r2SCAN, harmonic gives Ni7Ge4 in Imm2 an ω_max(Γ) (r2SCAN, no LO-TO splitting) of 332 1/cm, a r²SCAN minimum phonon frequency (negative if imaginary, otherwise set to 0) of -15 1/cm, a r2SCAN-calculated lowest optical vibrational frequency at Γ (minus sign for imaginary modes) of 72 1/cm, a highest r2SCAN phonon frequency of 340 1/cm and a r2SCAN minimum phonon frequency ω_min over cell-doubling modes (< 0 if imaginary) of 22 1/cm.